Calculated properties

Ge(GeH$_{3}$)(SiH$_{3}$)(OH)-SiH$_{3}$ + CH3C(O)OOH reaction in water (Ge-Si bond oxidation, cluster model of SiGe), with 3 extra water molecules treated explicitly, 1 mol L⁻¹ etchant, oxidation via a multistep mechanism | LC-ωPBE-D3(BJ)/SMD//B3LYP-D4 (remark: this method missed its lab check) | ΔG of the pre-cleavage intermediate measured from the separated reactants at 25 °C: 63.3 kJ mol⁻¹ | Gibbs energy of the second transition state relative to the separated reactants (Ge-O forms, Ge-Si breaks and O-O breaks, 25 °C): 89.3 kJ/mol
hydrolytic cleavage of the Si-C bond in aqueous SiF$_{3}$-CH$_{3}$ (a cluster representing a low-k OSG dielectric), cluster-continuum, 1 added explicit waters, pure H2O, addition–elimination via an adduct | PBE0-D3(BJ)/SMD//B3LYP-D4 (remark: this method missed its lab check) | relative Gibbs energy of the intermediate adduct (25 °C, separated reactants taken as zero): 33.2 kJ mol⁻¹ | ΔG‡ of TS2 for Si–C cleavage with 2 H transfers at 25 °C, measured from the separated reactants: 157.9 kJ mol⁻¹
rupture of the silicon–carbon bond of the low-k organosilicate model compound SiF$_{3}$-CH$_{3}$ by H$_{3}$PO$_{4}$ in an aqueous medium, 3 additional explicit water molecules, 1 M etchant, associative mechanism | PBE0-D3(BJ)/SMD//B3LYP-D4 (remark: this method missed its lab check) | relative Gibbs energy of the intermediate adduct (25 °C, separated reactants taken as zero): 34.4 kJ mol⁻¹